Computed values

r2SCAN meta-GGA gives Y2PtCu3Ga4 [P-4m2] an energy of formation of -0.6 eV/atom.